PBEsol on rescaled r²SCAN geometries predicts that one additional O atom incorporated in an amorphous Ta₄N₅ matrix (in one cell, at the highest saddle of the easiest endless path, with nearby atoms Ta 1.99, Ta 2.04, Ta 2.18, Ta 2.34 Å away, without zero-point energy) (remark: not checked against measurements; a most stable site has a host atom moved to another place, and a lower one may have been missed; a lower path may have been missed; for H in metallic glasses such barriers are mostly above the measured ones; a learned potential made the glass) has an activation energy of diffusion of 3.86 eV.
DFT (r2SCAN) gives one additional O atom incorporated in an amorphous Ta₂N matrix (highest transition state along the easiest infinite diffusion path in a single cell, Ta neighbor distances 1.92/1.97/2.03 Å, no ZPVE) (remark: not checked against measurements; a most stable site has a host atom moved to another place, and a lower one may have been missed; for H in metallic glasses such barriers are mostly above the measured ones; a learned potential made the glass) an activation energy of diffusion of 2.08 eV.
RPBE on rescaled r²SCAN geometries gives one additional O atom incorporated in an amorphous Ti₃₅Si₂₂N₄₃ matrix (averaged over supercells, no ZPE correction) (remark: not checked against measurements; a site's energy may be too low, if the glass itself settled; a most stable site has a host atom moved to another place, and a lower one may have been missed; for H in metallic glasses such barriers are mostly above the measured ones; a learned potential made the glass) an activation energy of diffusion of 2.01 eV.
RPBE on rescaled r²SCAN geometries gives one additional H atom incorporated in an amorphous Ni₅₀Zr₅₀ matrix (in one cell, at the highest saddle of the easiest endless path, with nearby atoms Ni 1.65, Zr 2.06, Zr 2.08, Zr 2.14 Å away, without zero-point energy) (remark: the same calculation in r2SCAN missed its lab check on diffusion barriers; the glass itself settled at a site, which makes this unsure; for H in metallic glasses such barriers are mostly above the measured ones; a learned potential made the glass) an activation energy of diffusion of 0.62 eV.
DFT (r2SCAN) predicts that one additional F atom incorporated in an amorphous W₂N matrix (averaged over supercells, no ZPE correction) (remark: not checked against measurements; the glass itself settled at a site, which makes this unsure; a most stable site has a host atom moved to another place, and a lower one may have been missed; a cell of the glass isn't fully settled; leaves out a cell with no converged saddle; for H in metallic glasses such barriers are mostly above the measured ones; a learned potential made the glass) has an activation energy of diffusion of 2.91 eV.
DFT (r2SCAN) predicts that one additional Cl atom incorporated in an amorphous Ta₃₆Si₁₄N₅₀ matrix (in one cell, at the highest saddle of the easiest endless path, with nearby atoms Ta 2.25, N 2.30, Ta 2.31, Ta 2.45, N 2.53, Ta 2.79 Å away, without zero-point energy) (remark: not checked against measurements; a most stable site has a host atom moved to another place, and a lower one may have been missed; for H in metallic glasses such barriers are mostly above the measured ones; a learned potential made the glass) has an activation energy of diffusion of 4.51 eV.